{"compound": "amorphous In-Ga-Zn-O (In:Ga:Zn = 3:2:1)", "system": "O atom (bonded to 2 In and 1 Zn at 2.01 to 2.10 Å), defect-free, melt-quenched sample 2", "method": "r2SCAN with semicore states", "remark": "such values missed their lab check; a learned potential made the glass", "¹⁷O quadrupole coupling C_Q (eQV_zz/h) [MHz]": 4.10}
{"compound": "a-InGaZnO4 cooled at a rate of 3 × 10¹² K/s", "system": "O atom (bonded to 2 In, 1 Ga and 1 Zn; 3.06 Å from the defect) at interstitial H (charge +1; as a hydroxyl; nearest metals Zn at 2.4 Å, In at 2.6 Å, In at 2.7 Å, In at 2.8 Å and In at 2.8 Å)", "method": "LAK on r2SCAN geometries", "remark": "such values missed their lab check; a learned potential made the glass", "¹⁷O quadrupole coupling C_Q (eQV_zz/h) [MHz]": -2.57}
{"compound": "amorphous In-Ga-Zn oxide (In:Ga:Zn = 3:1:1)", "system": "O atom (bonded to 1 In, 1 Ga and 1 Zn at 1.79 to 2.11 Å), defect-free, quenched sample 4", "method": "HSE06 on r2SCAN geometries", "remark": "such values missed their lab check; a learned potential made the glass", "¹⁷O quadrupole coupling C_Q (eQV_zz/h) [MHz]": 5.82}
{"compound": "amorphous oxide of In and Ga in the atomic ratio 3:1", "system": "O atom (bonded to 3 Ga; 3.10 Å from the defect) at an O vacancy (charge +2; the missing O was bonded to 1 In and 2 Ga; nearest metals Ga at 2.1 Å, In at 2.3 Å, Ga at 2.8 Å, In at 3.4 Å and Ga at 3.4 Å)", "method": "r²SCAN", "remark": "such values missed their lab check; a learned potential made the glass; includes a lasting rearrangement of the glass", "¹⁷O quadrupole coupling C_Q (eQV_zz/h) [MHz]": 3.10, "EFG asymmetry parameter η": 0.83}
{"compound": "amorphous In-Ga-Zn-O (In:Ga:Zn = 1:2:1)", "system": "O atom (bonded to 1 In, 2 Ga and 1 Zn; 2.81 Å from the defect) at interstitial H (charge -1; as H on metal; nearest metals Zn at 1.6 Å, In at 1.9 Å, Ga at 2.8 Å, In at 2.9 Å and In at 2.9 Å)", "method": "r²SCAN", "remark": "such values missed their lab check; a learned potential made the glass; usually not the lowest form at this charge; the sign means little, as η is near 1", "¹⁷O quadrupole coupling C_Q (eQV_zz/h) [MHz]": -2.35, "EFG asymmetry parameter η": 0.96}
{"compound": "amorphous In-Ga-Zn-O (In:Ga:Zn = 2:3:1)", "system": "O atom (bonded to 2 Ga and 2 Zn; 2.73 Å from the defect) at interstitial H (charge -1; as H on metal; nearest metals Zn at 1.6 Å, Ga at 2.6 Å, Ga at 2.7 Å, Ga at 3.1 Å and Ga at 3.1 Å)", "method": "HSE06 on r2SCAN geometries", "remark": "such values missed their lab check; a learned potential made the glass; usually not the lowest form at this charge", "¹⁷O quadrupole coupling C_Q (eQV_zz/h) [MHz]": -3.21}
{"compound": "amorphous In-Ga-Zn-O (In:Ga:Zn = 10:1:1)", "system": "O atom (bonded to 3 In and 1 Ga; 3.41 Å from the defect) at interstitial H (charge +1; as a hydroxyl; nearest metals In at 2.6 Å, In at 2.6 Å, Ga at 2.7 Å, In at 3.1 Å and Zn at 3.2 Å)", "method": "LAK on r2SCAN geometries", "remark": "such values missed their lab check; a learned potential made the glass", "¹⁷O quadrupole coupling C_Q (eQV_zz/h) [MHz]": 2.06}
{"compound": "amorphous oxide of In and Ga in the atomic ratio 1:2", "system": "O atom (bonded to 1 In and 2 Ga; 3.05 Å from the defect) at an O vacancy (charge 0; the missing O was bonded to 4 Ga; nearest metals Ga at 1.8 Å, Ga at 2.1 Å, Ga at 2.3 Å, Ga at 2.3 Å and Ga at 3.2 Å)", "method": "HSE06 on r2SCAN geometries", "remark": "such values missed their lab check; a learned potential made the glass", "¹⁷O quadrupole coupling C_Q (eQV_zz/h) [MHz]": 5.69}